{"formula": "SiO₂(101) (α-cristobalite, 4.9 single silanols/nm²)", "case": "band of the bend of OH bonded to Si (mixed with the motion of the slab's own bonds; Si-O stretch of OH bonded to Si; the lower in wavenumber of 2 such; 2 modes per cell) at the reacting site after the step O-H* + HfCl4 → O-HfCl3* + HCl, 1.6 nm² per periodic cell", "xc": "rev-vdW-DF2", "remark": "not checked against measurements; the product may have lower forms; less sure, as it couples to atoms that were held", "infrared intensity (per cell, field normal to the surface) [km/mol]": 100}